Compound  Symmetry  System  Functional  Result
ordered InAs0.75P0.25  P-43m  (001) plane strained biaxially by +2.4%  PW91  strain energy per atom 6.748 meV per atom; average in-plane normal stress (+ tensile, − compressive) 1.601 GPa
TiW2  Cmmm  (001) plane strained biaxially by -0.75%  PBE  mean atomic volume 16 A^3/atom